First-principles data

According to vdW-DF-cx, a neutral In-on-La antisite defect (In(La)) in In10NiLa2 (I4/mmm) (26-atom cell, from the pure elements) (remark: doubtful: it includes the strain energy of another functional's geometry) has an E_f of 1.89 eV.
At the r2SCAN meta-GGA level, a neutral vacancy on the Ni sublattice (V(Ni)) (site 3 of 3) in Ni7Fe (P4/mmm) (32-atom cell, Fe-rich) shows an E_f of 1.32 eV.